Calculated properties

Within a mean-field microkinetic model on rev-vdW-DF2 (worse than guessing on published processes), the CoSi2 thermal ALD recipe (first pulse: Co(acac)3, second pulse: Si2H6, substrate: Co/Si-terminated CoSi2(110)) (doses: 10 Pa for 2 s then 100 Pa for 10 s, with 5 s purges, acac: acetylacetonate) (remark: this model missed its lab check; the model has no sink for the precursor's carbon, so any that stays limits growth; no growth of CoSi2, with solid C favoured; that may be false, as this functional puts deposition too far uphill; not yet steady) is found to have a net Co growth per cycle (100 °C) of 0.00 atoms/nm² and a net Si growth per cycle (100 °C) of 0.0094 atoms/nm².